Calculated properties

At the PBEsol, for the best-conducting or the mean polarisation level, zirconium tantalum nitride (ZrTa3N4) in Pm-3m, No. 221 (wavelength: 633, thickness: 10) (remark: above a zero of ε1 at 3.98 eV that is too damped to count) shows a first plasmon energy Ep (best-conducting or mean polarisation) of 18.78 eV. According to PBEsol, for the best-conducting or the mean polarisation, sodium palladium phosphide (Na2PdP) in Cmcm, No. 63 (wavelength: 633, thickness: 10) (remark: above a zero of ε1 at 1.30 eV that is too damped to count) has a first plasmon energy Ep (best-conducting or mean polarisation) of 5.06 eV. According to r2SCAN, for the best-conducting or the mean polarisation, lanthanum bismuth oxide (La3Bi3O11) in Pn-3, No. 201 has a first plasmon energy Ep (best-conducting or mean polarisation) of 0.94 eV. At the r2SCAN, for the best-conducting or the mean polarisation level, manganese aluminum carbide (Mn3AlC) in Pm-3m, No. 221 (remark: above a zero of ε1 at 0.36 eV that is too damped to count) shows a first plasmon energy Ep (best-conducting or mean polarisation) of 16.14 eV. According to r2SCAN+rVV10, for the best-conducting or the mean polarisation, PtAu2Sn4 intermetallic in R-3m, No. 166 has a first plasmon energy Ep (best-conducting or mean polarisation) of 13.23 eV. At the r2SCAN, for the best-conducting or the mean polarisation level, Ta3In intermetallic in Pm-3n, No. 223 (remark: above a zero of ε1 at 1.25 eV that is too damped to count) shows a first plasmon energy Ep (best-conducting or mean polarisation) of 18.96 eV. At the r2SCAN+rVV10, for the best-conducting or the mean polarisation level, Ti3PtN in Cmcm (remark: above a zero of ε1 at 3.25 eV that is too damped to count) shows a first plasmon energy Ep (best-conducting or mean polarisation) of 14.21 eV. According to r2SCAN, for the best-conducting or the mean polarisation, L21 Co2FeGa has a first plasmon energy Ep (best-conducting or mean polarisation) of 1.14 eV. At the r2SCAN, for the best-conducting or the mean polarisation level, Ca3Ni3Al intermetallic in Cmcm, No. 63 (remark: above a zero of ε1 at 6.31 eV that is too damped to count) shows a first plasmon energy Ep (best-conducting or mean polarisation) of 11.96 eV. According to r2SCAN, for the best-conducting or the mean polarisation, Mn2AgZn9 intermetallic in P4/mmm, No. 123 (remark: above a zero of ε1 at 0.62 eV that is too damped to count) has a first plasmon energy Ep (best-conducting or mean polarisation) of 13.09 eV. According to r2SCAN, for the best-conducting or the mean polarisation, TaNi2Te2 in Pnma (remark: above a zero of ε1 at 0.69 eV that is too damped to count) has a first plasmon energy Ep (best-conducting or mean polarisation) of 18.42 eV. According to r2SCAN, for the best-conducting or the mean polarisation, orthorhombic perovskite CaRuO3 (wavelength: 633, thickness: 10) has a first plasmon energy Ep (best-conducting or mean polarisation) of 1.36 eV. According to r2SCAN, for the best-conducting or the mean polarisation, TaAu3 intermetallic in I4/mmm, No. 139 (remark: above a zero of ε1 at 1.34 eV that is too damped to count) has a first plasmon energy Ep (best-conducting or mean polarisation) of 12.10 eV. At the r2SCAN, for the best-conducting or the mean polarisation level, Ho6Cu16Al7 intermetallic in Fm-3m, No. 225 (remark: above a zero of ε1 at 3.33 eV that is too damped to count) shows a first plasmon energy Ep (best-conducting or mean polarisation) of 14.92 eV. According to r2SCAN, for the best-conducting or the mean polarisation, Sc5Co2In4 intermetallic in Pbam, No. 55 (remark: above a zero of ε1 at 1.04 eV that is too damped to count) has a first plasmon energy Ep (best-conducting or mean polarisation) of 13.22 eV. At the r2SCAN, for the best-conducting or the mean polarisation level, MnFeCo2 intermetallic in Fm-3m, No. 225 (remark: above a zero of ε1 at 0.51 eV that is too damped to count) shows a first plasmon energy Ep (best-conducting or mean polarisation) of 7.36 eV.